First-principles data

Crystal & Space group & System & Method & Result \\
\hline
Cu4YSi2 & No. 65 & - & DFT (r2SCAN) & unscreened Drude plasma frequency ħω_p 6.13 eV; minimum unscreened plasma energy over polarizations 5.71 eV; lowest-energy plasmon 15.81 eV; quasi-static Q_LSPR (−ε1/ε2) at 633 nm 0.17; solar absorptivity of the opaque material 37 %; luminous transmittance of a 10 nm thick film 36 % \\
Al6Zn2Rh & No. 189 & - & DFT (r2SCAN) & principal component of the electric field gradient at the rhodium site 5.21 ×10²¹ V/m²; EFG asymmetry parameter η at the Rh site 0.00; principal component of the electric field gradient at the zinc site 5.30 ×10²¹ V/m²; EFG asymmetry parameter η at the Zn site 0.00; magnitude of the Zn quadrupole coupling constant 15.6 MHz; frequency of the uppermost Zn NQR line 4.69 MHz \\
manganese(III) oxide & No. 2 & - & r2SCAN+U & electron band mass 1.40 m0 \\
Co2NiRb2S4 & No. 69 & - & DFT (r2SCAN) & Rb 4p orbital occupancy per atom 6.0; barycentre of the filled part of the Rb 4p band referenced to the valence band edge Ev -11.87 eV; Ni 3d orbital occupancy per atom 8.7; barycentre of the filled part of the Ni 3d band referenced to the valence band edge Ev -1.92 eV; Co 3d orbital occupancy per atom 7.7; barycentre of the filled part of the Co 3d band referenced to the valence band edge Ev -1.92 eV \\
IrBa2KO4 & No. 139 & - & DFT (r2SCAN) & shortest Ir–O distance 1.96 Å; shortest K–O distance 2.49 Å; shortest Ba–O distance 2.87 Å \\
Li2TaNbRu2Ge2 & P-4m2 & - & r2SCAN shifted to the HSE06 gap & refractive index perpendicular to the c axis at 589 nm 6.47; index of refraction along c at a wavelength of 589 nm 6.46 \\
C8H10O8P2U & No. 14 & - & r2SCAN+rVV10 & C44 10.3 GPa; C55 27.1 GPa; C66 26.2 GPa; C15 14.8 GPa; C25 5.2 GPa; C35 16.0 GPa \\
Nb2V4C3P3 & C2/c & - & DFT (r2SCAN) & mean Bader effective charge QB of Nb 1.60 e; mean Bader effective charge QB of V 1.38 e; mean Bader effective charge QB of C -1.77 e; mean Bader effective charge QB of P -1.13 e \\
ZnRu4Ta3 & No. 123 & - & DFT (r2SCAN) & σ_abs/V for a small spherical nanoparticle in water at λ = 400–700 nm 7.3 μm²/μm³; σ_abs/V for a small spherical nanoparticle in water at λ = 700–1350 nm 2.9 μm²/μm³ \\
Mg7IrPt2 & P3m1 & 193Ir Mössbauer spectrum & DFT (r2SCAN) & Ir Mössbauer isomer shift with respect to iridium metal 1.22 mm/s \\
PaIn2MnO6 & No. 146 & - & r2SCAN+U & mean Bader effective charge QB of Mn 1.54 e; mean Bader effective charge QB of In 1.89 e; mean Bader effective charge QB of Pa 2.67 e; mean Bader effective charge QB of O -1.33 e \\
Ca2CuN2 & I4/mmm & - & DFT (r2SCAN) & worst-axis resistivity scaling figure of merit ρ0 × λ 32.1 ×10⁻¹⁶ Ω m²; degree of spin polarization of the current -86 % \\
PtGaSi & P4/nmm & - & DFT (r2SCAN) & DOS(EF) (with SOC) 0.30 per eV per atom \\
In6CuRh5 & No. 10 & - & DFT (r2SCAN) & mean atomic volume 16.5 Å^3/atom \\
RhPd2Te6 & No. 12 & - & r2SCAN+rVV10 & interband imaginary permittivity ε″ at 0.5 eV 71; interband imaginary permittivity ε″ at 0.75 eV 48; interband imaginary permittivity ε″ at 1 eV 42; interband imaginary permittivity ε″ at 1.25 eV 36; interband imaginary permittivity ε″ at 1.5 eV 32; interband imaginary permittivity ε″ at 2 eV 23 \\
Ag5Rh2Ba4 & No. 10 & - & DFT (r2SCAN) & σ_abs/V for a small spherical nanoparticle in water at λ = 400–700 nm 21 μm²/μm³; σ_abs/V for a small spherical nanoparticle in water at λ = 700–1350 nm 7.5 μm²/μm³ \\